r²SCAN+rVV10 run on amorphous SiO2 surface with 4.1 OH groups per square nanometer, reaction O-H* + O-Ge(OH)3* → (O)2Ge(OH)2* + H2O (condensation; following O-H* + GeCl4 → O-GeCl3* + HCl and then O-GeCl3* + H2O → O-GeCl2(OH)* + HCl and then O-GeCl2(OH)* + H2O → O-GeCl(OH)2* + HCl and then O-GeCl(OH)2* + H2O → O-Ge(OH)3* + HCl; the grafted Ge is bonded to one O of the surface), 1.45 nm² cell (remark: one patch of a glass that a learned potential made; charges from the smooth valence density) finished: Bader charge of the reacting H atom at the transition state = 0.67 e, Bader charge of the reacting Ge atom at the transition state = 2.52 e